First-principles data

[AM05] HfMnGa2 [Cmmm], on the lattice of TiMnGa2: N(E) within ~0.2 eV of E_F = 0.559 states/eV per atom, spin polarization near E_F = -4.61 %, maximum local spin moment = 2.120 μB
[r2SCAN meta-GGA] CHfSiTi [R3m, No. 160], under 6 GPa: a = 3.142 angstrom, length of lattice vector c = 19.41 angstrom, calculated density = 7.998 g/cm³, mean NN distance = 2.291 angstrom, ⟨d_NN⟩ (Hf site, 3-fold coordination) = 2.227 angstrom
[r2SCAN meta-GGA] LaLuAl2O6 [P-3m1], at 9 GPa: a = 3.468 angstrom, length of lattice vector c = 11.34 angstrom, calculated density = 6.522 g/cm³, mean NN distance = 1.914 angstrom, minimum distance from Lu to its nearest neighbors = 2.216 angstrom, d_max from Lu to its first coordination shell = 2.216 angstrom
[HSE06@PBE] HfO6Sr2Zr [P4/mmm, No. 123]: calculated direct gap E_g,dir = 5.682 eV